## pristine W(110), band of the Mo-O stretch of O bonded to Mo and W (mixed with the W-O stretch of O bonded to Mo and W; one mode per cell) at the reacting site before the step MoO2Cl* → MoO2* + Cl* (earlier: MoO2Cl2 dissociates at its bond to Cl), 1.1 nm² per periodic cell
rev-vdW-DF2 results
remark: such values missed their lab check in r2SCAN+rVV10; other bonds also changed, which the equation doesn't show
harmonic wavenumber: 634 cm-1

## a-SiO2 with 4.1 surface OH sites per nm², band of the O-H stretch of hydrogen-bonded OH bonded to Si (mixed with the O-H stretch of weakly hydrogen-bonded OH bonded to Si; the higher in wavenumber of 2 such; one mode per cell) at the reacting site before the step O-H* + O-Si(nPr)Cl2* → (O)2Si(nPr)Cl* + HCl (earlier: Si(nPr)Cl3 binds at O-H and loses Cl as HCl), 1.5 nm² per periodic cell
r2SCAN+rVV10 results
remark: such values missed their lab check in r2SCAN+rVV10; one small patch, and a learned potential made the glass
harmonic wavenumber: 3732 cm-1
harmonic wavenumber with D in place of H: 2717 cm-1

## p(2×2)-O on Ru(0001) at a quarter monolayer in hcp hollows, band of the torsion of CH3 bonded to N (mixed with the symmetric Ru-N stretch of N bonded to two C and two Ru; motion of the slab's own bonds; one mode per cell) at the reacting site after the step SiMe3(NMe2) → SiMe3* + NMe2*, 1.0 nm² per periodic cell
PBEsol results
remark: such values missed their lab check in r2SCAN+rVV10; the product may have lower forms
harmonic wavenumber: 388 cm-1

## zinc-blende Si0.5Ge0.5, defect pair of the O interstitial and a B substitutional on Ge, an ordered alloy, charge -1, Cs symmetry, local vibrational mode: the 6th highest of 11, mostly of atoms other than the defect's O and B
r2SCAN results
harmonic wavenumber: 422 cm-1

## α-gallium nitride, defect pair of a P substitutional on N and an As substitutional on N, charge +1, C1 symmetry, local vibrational mode: the 3rd highest of 3, mainly a stretch of Ga-P, in a phonon gap
PBEsol at r2SCAN's lattice results
remark: its lab check passed, but had no case like this
harmonic wavenumber: 389 cm-1

## 2H-aluminum nitride, defect pair of a native N interstitial and a Sc substitutional on Al, charge -3, Cs symmetry, local vibrational mode: the 3rd highest of 3, mostly of atoms other than the defect's N
HSE06 at r2SCAN's lattice results
harmonic wavenumber (72-site cell, one k-point): 1042 cm-1

## zinc-blende indium phosphide (F-43m), native P interstitial, charge +1, Cs symmetry, further mode above the host's phonon bands: the 3rd highest of 3, largest on a P with 4 In as neighbours
r2SCAN results
harmonic wavenumber: 349 cm-1

## NH2/NH-terminated β-Si3N4(0001) (6.0 NH2 nm⁻², 6.0 NH nm⁻²), band of the Mo-N stretch of N bonded to Mo and Si (mixed with the Si-N stretch of N bonded to Mo and Si; twist of NH2 bonded to two Si; one mode per cell) at the reacting site after the step N-MoF5* + NH3 → N-MoF4(NH2)* + HF (earlier: MoF6 binds at N-H and loses F as HF; one surface proton had also moved), 1.5 nm² per periodic cell
PBEsol results
remark: such values missed their lab check in r2SCAN+rVV10; the product may have lower forms
harmonic wavenumber: 1063 cm-1

## zinc-blende GaAs (F-43m), Se on As's site next to interstitial H, charge 0, C3v symmetry, local vibrational mode: the highest of 2, mainly a stretch of Ga-H
r2SCAN results
harmonic wavenumber: 1718 cm-1
harmonic wavenumber (64-site cell, one k-point): 1720 cm-1
harmonic wavenumber (D in place of the defect's H): 1222 cm-1

## otherwise H-terminated Si(110), band of the symmetric Ga-Cl stretch of Cl bonded to Ga (mixed with the Si-Ga stretch of Ga bonded to two Cl and Si; motion of the slab's own bonds; one mode per cell) at the reacting site after the step GaCl3(g) → GaCl2* + Cl* (at two bonded surface atoms (bare Si and bare Si)), 1.3 nm² per periodic cell
r2SCAN+rVV10 results
remark: the product may have lower forms; less sure, as it couples to atoms that were held
harmonic wavenumber: 430 cm-1
harmonic wavenumber with D in place of H: 430 cm-1

## 4H-silicon carbide, defect pair of a F substitutional on C and a C-on-Si antisite defect, 4H polytype, charge +2, Cs symmetry, local vibrational mode: the highest of 3, mostly of atoms other than the defect's C and F, in a phonon gap
HSE06 at r2SCAN's lattice results
remark: its lab check passed, but had no case like this
harmonic wavenumber: 712 cm-1

## pristine Rh(111), band of the symmetric C-H stretch of CH3 bonded to O (one mode per cell) at the reacting site before the step OMe* + H* → MeOH (earlier: MeOH dissociates at a bond to H), 1.0 nm² per periodic cell
r2SCAN+rVV10 results
remark: such values missed their lab check in r2SCAN+rVV10
harmonic wavenumber: 2997 cm-1
anharmonic wavenumber (Morse estimate): 2866 cm-1
harmonic wavenumber with D in place of H: 2142 cm-1